r²SCAN predicts that ThZrO4 (space group P21/c) has a magnetic moment per atom of 0.00 μB per atom. r²SCAN gives Cr2SeSBr (space group Pnma) a magnetic moment per atom of 0.00 μB per atom. r²SCAN+U predicts that beta-V2O5 (space group P21/m) has a magnetic moment per atom of 0.00 μB per atom. r²SCAN predicts that AgPdF4 (space group P21/c) has a magnetic moment per atom of 0.00 μB per atom. r²SCAN+U gives WOCl2 (space group P42/mnm) (remark: the magnetic order is undecided) a magnetic moment per atom of 0.50 μB per atom. r²SCAN predicts that Ba2La2Cu2ZnSiO10 (space group Cc) has a magnetic moment per atom of 0.00 μB per atom. r²SCAN gives CsRuWO6 (space group Imma) a magnetic moment per atom of 0.00 μB per atom. r²SCAN gives BaSi5PN9 (space group Pmn21) a magnetic moment per atom of 0.00 μB per atom.